Calculated properties

GdNaTeS (R3m) by r²SCAN+rVV10 -> volume 26.9 A^3/atom
Yb3SbIBr2 (P4/mmm) by r²SCAN+rVV10 -> Yb 5d electron count per atom (filled states) 1.4, Yb 4f electron count per atom (filled states) 13.9, occupied Yb 4f band centre relative to E_F -0.26 eV, Sb 5s electron count per atom (filled states) 1.3, occupied Sb 5s band centre relative to E_F -9.76 eV, Sb 5p electron count per atom (filled states) 3.9
K3GdB6H24 (P21/c) by DFT (r2SCAN) -> hole effective density of states (Nv) at 300 K 1.2e+20 cm⁻³, VB1–VB2 splitting in the spin channel of the VBM 0.00 eV, energy distance to the opposite-spin VBM 0.10 eV
NiCuBiSe3 (P212121) by hybrid DFT (HSE06) -> calculated direct gap E_g^dir 1.13 eV, calculated band gap including spin-orbit coupling 0.93 eV, calculated smallest direct gap including spin–orbit coupling (SOC) 0.93 eV
Ca8CuSn2 (C2/m) by DFT (r2SCAN) -> average QTAIM atomic volume of Ca 19.5 Å^3, average QTAIM atomic volume of Cu 66.8 Å^3, average QTAIM atomic volume of Sn 63.2 Å^3
BiNi4La2As3 (P-4m2) by DFT (r2SCAN) -> N(E_F) 0.47 per eV per atom
Ta7Cr (R-3m) by DFT (r2SCAN) -> net magnetization 0.00 μ_B/atom
ordered Ba1.5Sr1.5Ag2 (Amm2) by DFT (r2SCAN) -> rigidity modulus 10.3 GPa, Young's modulus E 26.7 GPa, Poisson's ratio 0.30, density 4.89 g/cc, incompressibility K 21.7 GPa, elastic anisotropy index Aᵁ 0.46
CoLi2Na2TeO6 (C2) by r²SCAN+U -> net magnetization 0.00 μ_B/atom
C11H10O2 (P-1) by r²SCAN+rVV10 -> electron effective mass 13.00 m_e
La6AsSe3S2 (C2/m) by r²SCAN+rVV10 -> average QTAIM atomic volume of La 23.1 Å^3, average QTAIM atomic volume of As 33.3 Å^3, average QTAIM atomic volume of Se 33.0 Å^3, average QTAIM atomic volume of S 28.6 Å^3
InNb8 (I4/mmm) by DFT (r2SCAN) -> free-carrier plasma frequency 4.42 eV, root-mean-square Fermi velocity 3.75 ×10⁵ m/s, product of resistivity and mean free path 10.1 ×10⁻¹⁶ Ω m², smallest principal plasma frequency 3.40 eV, plasma frequency along the direction where it is highest 5.95 eV, resistivity scaling figure of merit ρλ for the best axis 5.91 ×10⁻¹⁶ Ω m²
La2RhSn3 (Cm) by DFT (r2SCAN) -> small-sphere absorption in water over the 400–700 nm range 15 μm²/μm³, small-sphere absorption in water over the 700–1350 nm range 4.9 μm²/μm³
AuYSb (P3m1) by r²SCAN+rVV10 -> free-carrier plasma frequency 4.20 eV, root-mean-square Fermi velocity 6.08 ×10⁵ m/s, product of resistivity and mean free path 18.1 ×10⁻¹⁶ Ω m², smallest principal plasma frequency 4.03 eV, plasma frequency along the direction where it is highest 4.53 eV, resistivity scaling figure of merit ρλ for the best axis 14.2 ×10⁻¹⁶ Ω m²
GaTi2Zr (P2/m) by DFT (r2SCAN) -> E_f -0.31 eV/atom
Pt3Rb (Pmmn) by DFT (r2SCAN) -> Rb-site V_zz -8.87 ×10²¹ V/m², Rb-site field-gradient asymmetry parameter 0.06, absolute value of eQV_zz/h at the rubidium nucleus 28.6 MHz, maximum rubidium nuclear quadrupole resonance (NQR) frequency 14.3 MHz
YGeSe (I4/mmm) by DFT (r2SCAN) -> N(E_F) 0.33 per eV per atom
In4Pd5Sr2 (Fmmm) by DFT (r2SCAN) -> absorptive part of the interband relative permittivity at 3 eV 7.2, absorptive part of the interband relative permittivity at 5 eV 4.6
CuHf5Sb3 (P63/mcm) by DFT (r2SCAN) -> Cu-site V_zz 0.77 ×10²¹ V/m², Cu-site field-gradient asymmetry parameter 0.00, absolute value of eQV_zz/h at the copper nucleus 4.11 MHz, maximum copper nuclear quadrupole resonance (NQR) frequency 2.05 MHz, Sb-site V_zz -3.78 ×10²¹ V/m², Sb-site field-gradient asymmetry parameter 0.90
Zr2CuLi3S6 (C2/m) by DFT (r2SCAN) -> electron m* (∥ b) 0.50 m_e, electron effective mass at 4° from [101] 0.65 m_e, electron effective mass at 3° from [10−1] 3.1 m_e
ScMoO4F (C2/m) by DFT (r2SCAN) -> average partial charge on scandium by Bader partitioning 2.22 e, average partial charge on molybdenum by Bader partitioning 2.78 e, average partial charge on oxygen by Bader partitioning -1.06 e, average partial charge on fluorine by Bader partitioning -0.76 e
ordered ScSn0.5Ge0.5 (P21/m) by DFT (r2SCAN) -> N(E_F) with SOC 0.48 per eV per atom
GaTi6As2 (P-62m) by DFT (r2SCAN) -> Ti 3d electron count per atom (filled states) 3.0, occupied Ti 3d band centre relative to E_F -1.47 eV, Ga 4s electron count per atom (filled states) 1.2, occupied Ga 4s band centre relative to E_F -7.01 eV, Ga 4p electron count per atom (filled states) 2.7, occupied Ga 4p band centre relative to E_F -2.33 eV
Li(NH3)Cl (Cmc21) by hybrid DFT (HSE06) -> calculated direct gap E_g^dir 6.57 eV, calculated band gap including spin-orbit coupling 6.56 eV